oxidative-addition channel of the gas-phase Ir(acac)(CO)₂ + NH₃ reaction leading to IrH(acac)(NH₂)(CO)₂, acac: acetylacetonate by transition-state theory with Eckart tunneling on PW6B95-D3(BJ)//ωB97X-D3(BJ) (remark: the same calculation in ωB97M-V missed its lab check on rates; may be far slower at low pressure) -> log10 of the rate constant in cm³ molecule⁻¹ s⁻¹ (100 °C, high-pressure limit) -35.7, log10 of the rate constant in cm³ molecule⁻¹ s⁻¹ (200 °C, high-pressure limit) -30.8, log10 of the rate constant in cm³ molecule⁻¹ s⁻¹ (300 °C, high-pressure limit) -27.5, log10 of the rate constant in cm³ molecule⁻¹ s⁻¹ (400 °C, high-pressure limit) -25.1
TiSi₂ (space group Fddd), antimony replacing titanium, a < b < c by LAK + defect scattering theory (remark: not checked against measurements) -> residual resistivity in the dilute limit (averaged over directions) 34.1 μΩ cm per at.%
bare Mo(110) surface, MoOF4 adsorbed on a full inhibitor layer of bis(dimethylamino)dimethylsilane (bound by SiMe2(NMe2)2 → SiC6H17N2* + ½ H2; 2.0 per nm²), 1.54 nm² periodic slab model by transition-state theory on rev-vdW-DF2//r2SCAN+rVV10 (remark: not checked against measurements; its electronic state is in doubt; the inhibitors move aside, over an unknown barrier; with estimated vibrations) -> Arrhenius activation energy of molecular desorption (400 °C) 3.22 eV, log10 of the rate constant of molecular desorption in s⁻¹ (250 °C) -13.9, log10 of the rate constant of molecular desorption in s⁻¹ (400 °C) -6.9, log10 of the rate constant of molecular desorption in s⁻¹ (550 °C) -2.5
amorphous InGaZnO4, O atom (bonded to 2 In, 1 Ga and 1 Zn at 1.84 to 2.35 Å), defect-free, quenched sample 7 by r²SCAN (remark: such values missed their lab check; a learned potential made the glass) -> quadrupole coupling C_Q of ¹⁷O -2.62 MHz, field-gradient asymmetry η 0.87
zinc blende BN, phosphorus replacing nitrogen, uncharged defects, concentration 1×10^20 cm^-3 by r2SCAN + T-matrix and Boltzmann transport (remark: this method missed its lab check) -> lattice thermal conductivity at 300 K (with only the defect's mass change) 541 W/(m K), lattice thermal conductivity at 300 K (with only the defect's force-constant change) 666 W/(m K)
O-site N in amorphous In-Ga mixed oxide ([In]:[Ga] = 1:1), relative to half a molecule each of N₂ and O₂, electron chemical potential at the CBM, O site with original nearest neighbours Ga at 1.84, 1.85 Å and In at 2.18 Å by DD-PBE0 (remark: a learned potential made the glass; not checked against measurements, and a related check on crystals missed; one site in one model) -> formation energy (charge +1) 6.68 eV, formation energy (charge -1) 3.26 eV
Si vacancy with added 3 H near the interface of HfO2/SiO2 on Si0.75Ge0.25(001) strained to Si, distance into Si₀.₇₅Ge₀.₂₅ from interface 1: 3.1 Å (upper (001) face of Si₀.₇₅Ge₀.₂₅, SiO₂ overlayer) by r²SCAN (remark: one site in one model; one charge is only metastable; the same calculation in HSE06 missed its lab check) -> transition level above valence band of Si0.75Ge0.25 (+1/0) -0.02 eV
hydroxylated monoclinic ZrO₂(1̄11) with 4.5 bridging OH/nm², reaction O-Zr(NMe2)3* → O-Zr(NMe2)(NMeCH2)* + HNMe2 (hydrogen transfer between ligands; following O-H* + Zr(NMe2)4 → O-Zr(NMe2)3* + HNMe2; the grafted Zr is bonded to two O of the surface), 1.33 nm² simulation cell by r2SCAN+rVV10 (remark: not checked against measurements) -> reaction energy (to the separated products) 2.22 eV, reaction energy (to the separated products, at the best site found) 2.11 eV, reaction energy (to the adsorbed products, before desorption) 0.98 eV, desorption energy of the gaseous product 1.24 eV
aqueous reaction [PH(O)2(OCH2CH3)]⁻ + H2O → CH3CH2OH + [PH(O)2(OH)]⁻, undissociated species, c = 1 mol/L, pure H2O as implicit solvent only by ωB97M-V/SMD//B3LYP-D4 (remark: checked against only a few measurements) -> Gibbs energy of reaction at 25 °C -3.5 kJ/mol, electronic energy of reaction 8.6 kJ/mol
4H-SiC (space group P6₃mc), lithium replacing carbon, at the 2a Wyckoff position with 4 Si nearest neighbours, average distance 1.89 Å by DD-RSH-CAM (remark: a charge may not be stable) -> zero phonon line (electron capture at charge +2) 1.75 eV, relaxation energy (electron capture at charge +2) 0.55 eV, mean phonon energy (electron capture at charge +2) 53 meV, lower bound on the Huang Rhys factor (electron capture at charge +2) 10.5, classical barrier to nonradiative capture (electron capture at charge +2) 0.65 eV, emission peak if radiative (electron capture at charge +2) 1.20 eV
the gas-phase dissociation SiH2(OH2) → SiH2 + H2O by B2GP-PLYP-D3(BJ)//ωB97X-D3(BJ) (remark: not checked against measurements) -> bond dissociation energy at 0 K 0.55 eV
Si(100)-(2×1):H with one H per dimer atom, reaction BCl3 → BCl2* + Cl*, 1.18 nm² surface unit cell, gas-phase pressure of 10 Pa by transition-state theory on ωB97M-V//r2SCAN+rVV10 (remark: r2SCAN+rVV10 missed its lab check on sticking probabilities; with estimated vibrations) -> log10 of the net rate per site in s⁻¹, ignoring competing reactions (150 °C) -20.9, log10 of the net rate per site in s⁻¹, ignoring competing reactions (250 °C) -16.8, log10 of the net rate per site in s⁻¹, ignoring competing reactions (350 °C) -14.1, log10 of the net rate per site in s⁻¹, ignoring competing reactions (450 °C) -12.1
tetragonal (P42/nmc) HfO2 with Fe on 6.25% of the cation sites and compensating vacancies on 1.56% of the O sites, stress-free, one quasi-random Hf30Fe2O63 cell by r2SCAN+rVV10 (remark: the tetragonal cell is distorted, and is tetragonal only on average) -> effective coordination number of Fe 4.2, mean bond length of Fe 1.931 Å, effective coordination number of Hf 6.7, mean bond length of Hf 2.132 Å, effective coordination number of O 3.3, mean bond length of O 2.120 Å
Al(CH₃CH(CH₂)CH₃)(CH₃)(ad) → Al(CH₃)(ad) + CH₃CH(CH₂)CH₃(ad) on γ-TiAl(110) (Al termination) by harmonic transition-state theory on r2SCAN+rVV10//rev-vdW-DF2 (remark: the same calculation in rev-vdW-DF2 missed its lab check on barriers; no saddle, as the path falls straight to the products; the slab's lower magnetic state isn't used) -> log10 of the forward rate constant in s⁻¹ (200 °C) 12.0, log10 of the forward rate constant in s⁻¹ (300 °C) 12.2, log10 of the forward rate constant in s⁻¹ (400 °C) 12.3, log10 of the backward rate constant in s⁻¹ (300 °C, per site at unit coverages) 11.0
beta-Si3N4 (space group P63/m), C on N's site, 2c (on the threefold axis) N site, charge -1, no free-carrier scattering, 1e20 defects/cm³ by PBEsol (partly with r2SCAN force constants) + T-matrix and Boltzmann transport (remark: the same calculation in r2SCAN missed its lab check on dopants that give free carriers; the defect's scattering is probably a little low; the change in the bonds probably reaches beyond the atoms calculated; this method makes the pure crystal's conductivity far too high) -> mean phonon-defect scattering rate from the force-constant change alone (2 THz) 0.14 ns⁻¹, mean phonon-defect scattering rate from the force-constant change alone (3 THz) 0.95 ns⁻¹, mean phonon-defect scattering rate from the force-constant change alone (4 THz) 2.0 ns⁻¹, mean phonon-defect scattering rate from the force-constant change alone (6 THz) 19 ns⁻¹, mean phonon-defect scattering rate from the force-constant change alone (8 THz) 32 ns⁻¹, mean phonon-defect scattering rate from the force-constant change alone (12 THz) 23 ns⁻¹
zinc blende GeSi, yttrium replacing silicon, ordered approximant, charge state q = +1, with Y off-centering, 1 x 10^20 defects per cm³, electron–phonon scattering not included by r2SCAN + T-matrix and Boltzmann transport (remark: this method missed its lab check on dopants that give free carriers; rough, as its electronic state depends on the k-points; the real, disordered material conducts heat much less well; sensitive to a small gap between the defect's levels) -> lattice thermal conductivity at 200 K 40.4 W/(m K), lattice thermal conductivity at 400 K 25.1 W/(m K), lattice thermal conductivity at 600 K 19.8 W/(m K)
a 6-atom Ti cluster on bare tetragonal W2N(001), of the β-Mo2N type, lowest form found, unreacted with the surface by RPBE (remark: the same calculation in r2SCAN+rVV10 missed its lab check; a larger cell may hold a lower, longer shape; rests on an intact structure that is metastable against reacting with the surface; the surface is metastable, as it has a lower form) -> binding energy per atom against isolated adatoms (positive if bound) 0.48 eV, energy to detach one atom as an isolated adatom 0.69 eV, energy per atom relative to the bulk metal -0.04 eV, binding energy per atom against free atoms (positive if bound) 4.85 eV, energy to split into adsorbed clusters of 4 and 2 atoms 0.79 eV, energy to split into adsorbed clusters of 3 and 3 atoms 1.71 eV
alpha-Al2O3 (space group R-3c), Fe on Al's site, net spin 4 μB at charge +1 and 5 μB at charge 0, in a metastable form at charge +1 by r²SCAN (remark: this method missed its lab check) -> transition level above valence band (+1/0) 0.92 eV, transition level below conduction band (+1/0) 6.23 eV
methylated amorphous SiO2 (a model of SiOCH), with 2.8 Si-CH3 and 1.4 OH per nm², benzoic acid adsorbed, 1.45 nm² cell by transition-state theory on r2SCAN+rVV10 (remark: not checked against measurements; one patch of a glass that a learned potential made; the slab may have a lower form) -> Arrhenius activation energy of molecular desorption (250 °C) 0.79 eV, log10 of the prefactor of molecular desorption in s⁻¹ (250 °C) 18.0, log10 of the rate constant of molecular desorption in s⁻¹ (150 °C) 8.6, log10 of the rate constant of molecular desorption in s⁻¹ (250 °C) 10.4, log10 of the rate constant of molecular desorption in s⁻¹ (350 °C) 11.6, log10 of the rate constant of molecular desorption in s⁻¹ (450 °C) 12.5
Si₅₂N₅₆H₁₆ model of Si-rich a-SiN:H with 13% hydrogen content, reaction Si-N + HF → Si-F + H-N of one molecule with one Si-N bond, at one 1.75 Å bond selected for its low-energy transition state, attacked Si coordinated to 3 N and 1 Si, leaving N to 3 Si at 113° and 116° to that bond by transition-state theory on r2SCAN+rVV10 (remark: not checked against measurements; the glass is a bond-switching model; rough, as the saddle's unstable mode wasn't resolved; the attacked bond doesn't fully break; no tunnelling or back reaction) -> log10 of the prefactor in s⁻¹ (including the zero-point term, 900 °C) 12.6
an isolated pair of neutral P and Hg atoms, lowest electronic state found, spin-unrestricted by scalar-relativistic r2SCAN -> expectation value of S² (0.6 Å apart) 0.75, expectation value of S² (0.7 Å apart) 0.75, expectation value of S² (0.8 Å apart) 0.75, expectation value of S² (0.9 Å apart) 0.76, expectation value of S² (1 Å apart) 0.76, expectation value of S² (1.1 Å apart) 0.76
amorphous hydrogenated silicon nitride (SiN:H) with 20 atomic percent hydrogen (simulation cell Si₄₄N₆₂H₂₆), one H2 molecule, permeation bottleneck of one glass cell, within a ring comprising 10 silicon and 10 nitrogen atoms, nearest atom of the undisturbed matrix 1.52 Å from the centre, shortest contact 1.73 Å, H to H by r2SCAN+rVV10 (remark: the glass is a bond-switching model) -> length of the hop over the barrier 4.4 Å, largest net move of an atom of the glass in the hop over the barrier 0.1 Å, barrier of that single hop from its shallower side (at coarser settings) 0.52 eV, barrier of that single hop from its deeper side (at coarser settings) 0.65 eV
dissociative ionization of gaseous BH(AsH₃) by electron impact to give BH + AsH₃⁺ + 2 e⁻ by B2GP-PLYP-D3(BJ)//ωB97X-D3(BJ) (remark: not checked against measurements; a ground state's spin is unsure; a species has a lower, rearranged form; the neutral has a lower form) -> thermochemical threshold energy at 0 K 10.04 eV
regular Hf-O bond near the a-HfO₂/a-SiO₂ interface, 2.1 Å into the amorphous HfO2 from interface 1, total charge 0, reaction: Hf-O + HF → Hf-F + H-O by r²SCAN (remark: one path at one site in one model; only H's modes are counted, with one too many at the saddle; not checked against measurements) -> zero-point correction to the forward barrier (with hydrogen) 0.019 eV, zero-point correction to the forward barrier (with deuterium) 0.013 eV, zero-point correction to the reverse barrier (with hydrogen) -0.008 eV, zero-point correction to the reverse barrier (with deuterium) -0.005 eV, zero-point correction to the reaction energy (with hydrogen) 0.026 eV, zero-point correction to the reaction energy (with deuterium) 0.019 eV